DFT results

zinc-blende CuBr, +1.6% uniaxial strain along [110], other dimensions held / GFN1-xTB (tight binding) / strain energy per atom: 1.354 meV atom⁻¹ / longitudinal stress in uniaxial tension (+) or compression (−): 1.098 GPa
AgCuAl₂ (P4mm), +3% uniaxial strain along [100] / EAM (force field) / strain energy per atom: 3.376 meV atom⁻¹ / longitudinal stress in uniaxial tension (+) or compression (−): 2.074 GPa
In₄Ga₃PAs₆ (R3m), -1.5% uniaxial strain along [0001], other dimensions held / r2SCAN / strain energy per atom: 2.561 meV atom⁻¹ / longitudinal stress in uniaxial tension (+) or compression (−): -2.080 GPa
SnSi₃C₄ (P4̄3m), +1% uniaxial strain along [111], other dimensions held / GFN1-xTB (tight binding) / strain energy per atom: 1.409 meV atom⁻¹ / longitudinal stress in uniaxial tension (+) or compression (−): 3.834 GPa
Ga₅P₂Bi₃ (Imm2), -1.5% biaxial strain in the (100) plane / PET-OMAD-S (machine-learned potential) / strain energy per atom: 3.485 meV atom⁻¹ / ⟨σ_∥⟩ (tension positive): -1.429 GPa
InGaPAs (P3m1), +0.5% biaxial strain in the (11-20) plane / PBEsol / strain energy per atom: 0.471 meV atom⁻¹ / ⟨σ_∥⟩ (tension positive): 0.694 GPa
Hf3Zr2O10 (I4/mmm), +3% biaxial strain in the (001) plane / MACE-MPA-0 (machine-learned potential) / strain energy per atom: 35.70 meV atom⁻¹ / ⟨σ_∥⟩ (tension positive): 16.36 GPa
bcc Ta, +1% biaxial strain in the (001) plane / spline MEAM (force field) / strain energy per atom: 2.944 meV atom⁻¹ / ⟨σ_∥⟩ (tension positive): 2.511 GPa